TaPdZn2 in P4/mmm was studied in r2SCAN+SOC, where its formation energy equals -0.3 eV/atom.
Within SCAN, Mg2Rh6C in Fm-3m is found to have a formation energy of -0.3 eV/atom.
Within DFT (PBEsol), LiAg2La3O6 in C2/m is found to have an electron effective mass of 0.87 m_e.
Within PBEsol+SOC, VWRh6 in P4/mmm is found to have a density of states within about 0.2 eV of the Fermi level of 0.691 states/eV per atom.
chalcopyrite MgSnSb2 was studied in DFT (PBEsol), where its calculated band gap equals 0.3 eV.
Rb2PdF3Br in Amm2 was studied in optB88-vdW, where its calculated smallest direct gap equals 1.108 eV.
Within hybrid DFT (HSE06), Hf3MoSi2 in Cmmm is found to have a formation energy of -0.5 eV/atom.
Ta5Pt in Cmmm was studied in EAM (force field), where its bulk modulus equals 187 GPa.